Calculated properties

When Sb in Cu is calculated with r2SCAN, the change in stacking fault energy per unit solute concentration is -7.46 mJ/m² per at.%, the SFE of the pure metal is 51.1 mJ/m² and the solute misfit volume is 11.6 Å^3. We ran r2SCAN on phosphorus in copper and found that its change in stacking fault energy per unit solute concentration is -7.39 mJ/m² per at.%, its SFE of the pure metal is 51.1 mJ/m² and its solute misfit volume is 1.30 Å^3.